Simulation summary

* WVSi2C4 [P3m1]: PBEsol second-order elastic constant C33 481.1 GPa, second-order elastic constant C44 60.83 GPa, Hill-averaged Poisson ratio 0.307, polycrystalline longitudinal sound velocity 7.575 km/s, shear sound speed (polycrystalline) 3.999 km/s, Debye temperature from elastic constants 596.5 K
* Sc2RuNi [P4/mmm]: HSE06 second-order elastic constant C33 240.5 GPa, second-order elastic constant C44 53.43 GPa, Hill-averaged Poisson ratio 0.279, polycrystalline longitudinal sound velocity 5.830 km/s, shear sound speed (polycrystalline) 3.226 km/s, Debye temperature from elastic constants 424.6 K
* Sr2CaSbBr2Cl [P4/mmm]: PBEsol second-order elastic constant C33 82.16 GPa, second-order elastic constant C44 12.43 GPa, highest Γ-point phonon frequency of the simulation cell 195.5 1/cm, Hill-averaged Poisson ratio 0.243, polycrystalline longitudinal sound velocity 3.873 km/s, shear sound speed (polycrystalline) 2.257 km/s
* ZrZnAg [P4/nmm]: PBEsol second-order elastic constant C33 140.8 GPa, second-order elastic constant C44 60.55 GPa, directionally averaged bare plasma frequency 4.669 eV, intraband plasma frequency ωp (E ∥ ab) 4.758 eV, unscreened plasma frequency along c 4.486 eV, direction-averaged resistivity scaling figure of merit (ρ0λ) 11.48 10⁻¹⁶ Ω m²